First-principles data

Crystal & Space group & Case & Functional & Result & expt. \\
\hline
Ga$_{3}$O$_{6}$Ti & C2 & - & r²SCAN+U & site magnetic moment (max.) 0.68 μB; J$_{s}$ 0.00 T; lowest energy among non-FM spin configurations, referenced to FM -6 meV per magnetic atom & - \\
FMg$_{2}$Se$_{4}$V & C2/m & - & r²SCAN+rVV10 & calculated density 4.72 g/cm³; energy relative to competing phases 151 meV per atom; cohesive energy 3.99 eV atom⁻¹; electronic density of states at the Fermi level N(E$_{F}$) 0.16 per eV per atom & - \\
Fe$_{4}$GeO$_{8}$ & R3m & - & r²SCAN+U, by a search for non-collinear orders & net moment μ$_{net}$ with unconstrained spin directions 0.00 μB per formula unit & - \\
BiInO$_{3}$ & Pbam & - & DFT (r2SCAN) & calculated density 8.63 g/cm³; energy relative to competing phases 52 meV per atom; cohesive energy 4.16 eV atom⁻¹ & - \\
BeGaSiP3 & P21 & - & r²SCAN+rVV10 & magnetic moment 0.00 Bohr magnetons per atom & - \\
C$_{4}$Si$_{3}$V & P-43m & - & DFT (r2SCAN) & site magnetic moment (max.) 0.78 μB; J$_{s}$ 0.13 T; magnitude of the spin polarisation of the Fermi-level density of states 100 %; lowest energy among non-FM spin configurations, referenced to FM 17 meV per magnetic atom & - \\
Ca9SiSb2N2 & P-3m1 & - & DFT (r2SCAN) & calculated density 3.17 g/cm³; energy relative to competing phases 20 meV per atom; cohesive energy 3.74 eV atom⁻¹ & - \\
Cd$_{4}$NiO$_{5}$ & C2/m & - & r²SCAN+U & formation enthalpy -1.26 eV atom⁻¹ & - \\
L10 CoNi & P4/mmm & - & DFT (r2SCAN) & shear elastic modulus 91 GPa; Young's modulus E 240 GPa & CoNi (fcc, Fm-3m): shear modulus 69.6 GPa, Young's modulus 183.4 GPa (tensile test) \\
Ba$_{2}$GaGe$_{2}$K$_{2}$ & Cmcm & - & DFT (r2SCAN) & cell volume per atom 38.5 Å³ per atom & - \\
Cr$_{2}$Cu$_{5}$Ga$_{3}$ & P2$_{1}$/m & - & DFT (r2SCAN) & magnetic moment 0.00 Bohr magnetons per atom & - \\
Cu$_{2}$MgS$_{4}$Zr & I-4 & - & DFT (r2SCAN) & magnetic moment 0.00 Bohr magnetons per atom & - \\
Cu$_{2}$Ni$_{2}$O$_{5}$ & P-1 & - & the learned potential PET-OMATPES, at its own relaxed structure and not DFT's & volume V after geometry optimisation with a machine-learned force field 9.93 Å³ per atom; formation energy ΔE$_{f}$ with structures relaxed and evaluated by a machine-learned interatomic potential -0.857 eV atom⁻¹; energy relative to competing phases from a machine-learning potential at its own optimized geometries 88 meV per atom & - \\
Cu$_{2}$Ga$_{2}$Se$_{5}$Ta & P-1 & - & r²SCAN+rVV10 & formation enthalpy -0.56 eV atom⁻¹ & - \\
Ti4Mo2Fe7 & R-3m & (02-21) surface & DFT (r2SCAN) & E$_{surf}$ 2.69 J m⁻² & - \\
Se$_{4}$SnY$_{2}$ & Cmc2$_{1}$ & - & r²SCAN+rVV10 & cell volume per atom 27.5 Å³ per atom & - \\